{"formula": "SrBiS2F", "case": "sheet", "xc": "optB86b-vdW", "conduction band minimum below the vacuum level [eV]": 4.48}
{"formula": "SnF2 (stannous fluoride)", "sg": "P41212", "case": "(001) facet, 19.3 Å thick film", "xc": "RPBE", "conduction band minimum below the vacuum level [eV]": 2.38}